Computed values

crystal; space group; system; theory; surface energy per unit area [J m-2]
tetragonal VNi2Ga; P4/mmm, No. 123; (110)-oriented surface, 5.6 Å slab; DFT-r2SCAN; 1.96